{"formula": "ScPt2Si", "sg": "#63", "xc": "r2SCAN", "Im ε_inter at ħω = 3 eV": 19, "Im ε_inter at ħω = 5 eV": 10}
{"formula": "Si7C", "sg": "#215", "xc": "r2SCAN", "Re(ε) at 633 nm": 14, "Im(ε) at 633 nm": 2.0}
{"formula": "ScPdGa5", "sg": "#123", "xc": "r2SCAN", "shortest Pd–Ga distance [angstrom]": 2.55, "nearest-neighbour Ga–Ga distance [angstrom]": 2.81, "shortest Sc–Ga distance [angstrom]": 2.86}
{"formula": "Ta2Nb", "sg": "#139", "xc": "r2SCAN", "mean atomic volume [Å^3/atom]": 18.0}
{"formula": "VCrFe", "sg": "#129", "xc": "r2SCAN", "net magnetic moment μ [μB/atom]": 0.00}
{"formula": "ZrRh4Zn2Ge", "sg": "#123", "xc": "r2SCAN", "volume-normalized absorption cross section of a small nanosphere in water (400–700 nm) [μm²/μm³]": 11, "volume-normalized absorption cross section of a small nanosphere in water (700–1350 nm) [μm²/μm³]": 4.3}
{"formula": "Cs3Rb2Cl3F2", "sg": "#139", "xc": "r2SCAN+rVV10", "energy separation between the two highest valence bands [eV]": 0.00}
{"formula": "Sc4RuIr", "sg": "#123", "xc": "r2SCAN", "bulk elastic modulus [GPa]": 79}
{"formula": "FeB", "sg": "#141", "xc": "r2SCAN", "electric field gradient (EFG) Vzz at iron nuclei [×10²¹ V/m²]": -2.02, "(Vxx − Vyy)/Vzz at the Fe site": 0.09, "electric field gradient (EFG) Vzz at boron nuclei [×10²¹ V/m²]": 0.40, "(Vxx − Vyy)/Vzz at the B site": 0.82, "size of the B NMR quadrupolar coupling CQ [MHz]": 0.390, "highest ν_NQR(B) [MHz]": 0.216}
{"formula": "MgFe4Al8", "sg": "#139", "xc": "r2SCAN", "C11 [GPa]": 248, "C12 [GPa]": 33.6, "C13 [GPa]": 37.6, "C33 [GPa]": 255, "C44 [GPa]": 58.7, "C66 [GPa]": 50.2}
{"formula": "Mg2Au5", "sg": "#15", "xc": "r2SCAN", "Im ε_inter at ħω = 0.5 eV": 98, "Im ε_inter at ħω = 0.75 eV": 82, "Im ε_inter at ħω = 1 eV": 56, "Im ε_inter at ħω = 1.25 eV": 32, "Im ε_inter at ħω = 1.5 eV": 21, "Im ε_inter at ħω = 2 eV": 9.4}
{"formula": "Tl3AgPu2Se6", "sg": "#12", "xc": "r2SCAN+rVV10", "hole eff. mass (2° from [10−1]) [m0]": 1.4, "b-axis hole effective mass [m0]": 3.0, "hole eff. mass (3° from [101]) [m0]": 6.0}
{"formula": "Pb4Sn2Ta2O13", "sg": "#44", "xc": "r2SCAN", "heat of formation [eV atom⁻¹]": -2.12}
{"formula": "FeRh4ZnGa2", "sg": "#123", "xc": "r2SCAN", "Re(ε) at 633 nm": 8.0, "Im(ε) at 633 nm": 26}
{"formula": "GdFe4B", "sg": "#191", "xc": "r2SCAN", "mean atomic volume [Å^3/atom]": 13.2}
{"formula": "C12H14N2NiO4", "sg": "#15", "xc": "r2SCAN+rVV10", "electron DOS effective mass [m0]": 9.4, "effective DOS Nc (T = 300 K) [cm^-3]": 7.2e+20, "gap to the next-higher conduction band in the same spin channel [eV]": 0.01, "effective mass of holes [m0]": 20, "hole density-of-states effective mass [m0]": 8.9, "effective density of states for holes at room temperature [cm^-3]": 6.7e+20}